At the r²SCAN level, a TaN/AlGaN2 (10-10) Schottky junction shows a specific interface energy γi of 0.15 J m⁻².

At the r²SCAN level, Fe5Si3 on ZnO(0001) shows a specific interface energy γi of 1.35 J m⁻².

According to r²SCAN, a HfSn/AlGaSb2 (110) Schottky junction has a specific interface energy γi of 0.66 J m⁻².

At the r²SCAN level, a Ni/AlGaSb2 (001) Schottky junction shows a specific interface energy γi of 0.52 J m⁻².

According to r²SCAN, an Yb/GaSb (110) Schottky junction has a specific interface energy γi of -3.05 J m⁻².

At the r²SCAN level, a TiSb/InAlP2 (110) Schottky junction shows a specific interface energy γi of 0.74 J m⁻².

According to r²SCAN, Fe on diamond(110) has a specific interface energy γi of 4.29 J m⁻².

At the r²SCAN level, a CoPt3/4H-SiC (0001) Schottky junction shows a specific interface energy γi of -0.54 J m⁻².

At the r²SCAN level, an Yb3Ge5/AlGaSb2 (001) Schottky junction shows a specific interface energy γi of 0.17 J m⁻².

According to r²SCAN, an YPt2/InGaAs2 (110) Schottky junction has a specific interface energy γi of 0.26 J m⁻².

At the r²SCAN level, a VN/AlGaN2 (10-10) Schottky junction shows a specific interface energy γi of 1.99 J m⁻².

According to r²SCAN, a TiAl/F-terminated diamond (110) Schottky junction has a specific interface energy γi of -3.76 J m⁻².

According to r²SCAN, a VRh/H-terminated diamond (111) Schottky junction has a specific interface energy γi of 1.12 J m⁻².

At the r²SCAN level, a Lu3Si5/ZnO (10-10) Schottky junction shows a specific interface energy γi of -3.70 J m⁻².

At the r²SCAN level, Ho on GaN(0001) shows a specific interface energy γi of -2.50 J m⁻².

At the r²SCAN level, a MnSi/AlN (0001) Schottky junction shows a specific interface energy γi of 2.25 J m⁻².